Calculated properties

formula	space group	case	theory	result
Nb3PdV4	Im-3m	wavelength: 633, thickness: 10	DFT-r2SCAN	minimum ħω_p over polarizations 5.46 eV; R at 633 nm 67 %; −ε′/ε″ (633 nm) 0.47; lightness in CIE L*a*b* colour space 84; colour coordinate a* -2; b* value 7
LiMgIn2	I4/mmm	wavelength: 300, thickness: 10	DFT-PBEsol	minimum ħω_p over polarizations 7.70 eV; R at 300 nm 77 %; −ε′/ε″ (300 nm) 2.16; lightness in CIE L*a*b* colour space 87; colour coordinate a* 1; b* value -1
BeCu	Pm-3m	-	r2SCAN+rVV10	minimum ħω_p over polarizations 9.75 eV; fraction of incident solar radiation absorbed by a flat surface 9 %; −ε′/ε″ (532 nm) 11.46; R at 532 nm 95 %; T_vis (daylight, 10 nm thick film) 57 %; absolute reflectance anisotropy between polarizations at 532 nm 0 points
Au2LuY	Fm-3m	wavelength: 633, thickness: 10	DFT-PBEsol	minimum ħω_p over polarizations 5.33 eV; plasma frequency anisotropy ωp,mid/ωp,max along the principal axes 1; R at 633 nm 55 %; −ε′/ε″ (633 nm) 0.73; lightness in CIE L*a*b* colour space 70; colour coordinate a* 9
Cu2Li2NaS3	R-3m	-	DFT-r2SCAN	minimum ħω_p over polarizations 0.73 eV; fraction of incident solar radiation absorbed by a flat surface 65 %; plasma frequency anisotropy ωp,mid/ωp,max along the principal axes 1
AuSn3Sb6	R-3m	wavelength: 633, thickness: 10	DFT-PBEsol	minimum ħω_p over polarizations 7.03 eV; plasma frequency anisotropy ωp,mid/ωp,max along the principal axes 0.97; R at 633 nm 91 %; −ε′/ε″ (633 nm) 3.00; lightness in CIE L*a*b* colour space 96; colour coordinate a* 0.00
P2Rh5ScTi	P4/mmm	wavelength: 350, thickness: 10	DFT-r2SCAN	minimum ħω_p over polarizations 2.87 eV; R at 350 nm 55 %; −ε′/ε″ (350 nm) 0.33; lightness in CIE L*a*b* colour space 82; colour coordinate a* 1; b* value 0.00
LuOs2Si2	I4/mmm	wavelength: 633, thickness: 10	DFT-PBEsol	minimum ħω_p over polarizations 4.62 eV; plasma frequency anisotropy ωp,mid/ωp,max along the principal axes 0.84; R at 633 nm 41 %; −ε′/ε″ (633 nm) 0.00; lightness in CIE L*a*b* colour space 69; colour coordinate a* 4
Sc3SnC	Pm-3m	-	DFT-r2SCAN	minimum ħω_p over polarizations 2.99 eV; fraction of incident solar radiation absorbed by a flat surface 55 %; −ε′/ε″ (633 nm) 0.00; R at 633 nm 47 %; absolute reflectance anisotropy between polarizations at 633 nm 0 points; plasma frequency anisotropy ωp,mid/ωp,max along the principal axes 1
In2Pb2Sr	I4/mmm	wavelength: 300, thickness: 10	DFT-PBEsol	minimum ħω_p over polarizations 4.35 eV; R at 300 nm 73 %; −ε′/ε″ (300 nm) 1.65; lightness in CIE L*a*b* colour space 84; colour coordinate a* 1; b* value -4
Al5Pt3Si	C2/c	-	DFT-r2SCAN	minimum ħω_p over polarizations 5.65 eV; plasma frequency anisotropy ωp,mid/ωp,max along the principal axes 0.96; imaginary part of the interband dielectric function averaged over 800–2500 nm 33.5
klockmannite CuSe	P6_3/mmc	-	DFT-r2SCAN	minimum ħω_p over polarizations 1.45 eV; fraction of incident solar radiation absorbed by a flat surface 60 %
BiK	Pmma	-	DFT-r2SCAN	minimum ħω_p over polarizations 1.90 eV; fraction of incident solar radiation absorbed by a flat surface 49 %; −ε′/ε″ (1550 nm) 0.00; R at 1550 nm 35 %; absolute reflectance anisotropy between polarizations at 1550 nm 54 points; plasma frequency anisotropy ωp,mid/ωp,max along the principal axes 0.47
BS2Ta2	P-3m1	wavelength: 633, thickness: 10	DFT-r2SCAN	minimum ħω_p over polarizations 0.73 eV; R at 633 nm 22 %; −ε′/ε″ (633 nm) 0.00; lightness in CIE L*a*b* colour space 57; colour coordinate a* -2; b* value -9
CaZn2Ga2	I4/mmm	wavelength: 633, thickness: 10	DFT-PBEsol	minimum ħω_p over polarizations 5.94 eV; R at 633 nm 52 %; −ε′/ε″ (633 nm) 0.00; lightness in CIE L*a*b* colour space 80; colour coordinate a* -3; b* value 1
NaB2N2	Pmc21	-	r2SCAN+rVV10	minimum ħω_p over polarizations 0.94 eV; fraction of incident solar radiation absorbed by a flat surface 43 %; −ε′/ε″ (633 nm) 0.00; R at 633 nm 66 %